Computed values

crystal	symmetry	functional	result
MoZn3O6	P6_3/mcm	r²SCAN	calculated density 5.21 g cm⁻³; energy above the lowest-energy combination of other phases 344 meV/atom; atomisation energy per atom 4.21 eV atom⁻¹
V7Si4Se18	C2/m	r2SCAN+rVV10	calculated density 4.91 g cm⁻³; atomisation energy per atom 4.32 eV atom⁻¹
InAuPbO5	P2_12_12_1	r2SCAN+rVV10	calculated density 9.02 g cm⁻³; energy above the lowest-energy combination of other phases 12 meV/atom; atomisation energy per atom 4.03 eV atom⁻¹
Cu2GeO5	P1	r²SCAN	calculated density 4.62 g cm⁻³; energy above the lowest-energy combination of other phases 53 meV/atom; atomisation energy per atom 4.25 eV atom⁻¹; density of states at the Fermi level 0.03 per eV per atom
Ga2AlSbTe6	Cm	r2SCAN+rVV10	calculated density 5.23 g cm⁻³; energy above the lowest-energy combination of other phases 51 meV/atom; atomisation energy per atom 3.07 eV atom⁻¹
Sn2CrO6	Pbcn	r2SCAN+U+rVV10	calculated density 6.50 g cm⁻³; energy above the lowest-energy combination of other phases 63 meV/atom
ThCN	C2/m	r²SCAN	calculated density 8.42 g cm⁻³; energy above the lowest-energy combination of other phases 30 meV/atom; atomisation energy per atom 7.26 eV atom⁻¹
V4MnO5	Cmcm	r2SCAN+U	calculated density 5.49 g cm⁻³; energy above the lowest-energy combination of other phases 42 meV/atom